Simulation summary

Y₆P₂SeS₃ (C2/m, monoclinic) | r2SCAN | elastic constant (C11): 205 GPa | elastic constant (C12): 31.2 GPa | elastic constant (C13): 35.2 GPa | elastic constant (C22): 166 GPa | elastic constant (C23): 77.8 GPa | elastic constant (C33): 157 GPa
MgNb₂Co₃Sb₃ (Cc, monoclinic) | r2SCAN | elastic constant (C46): 10.2 GPa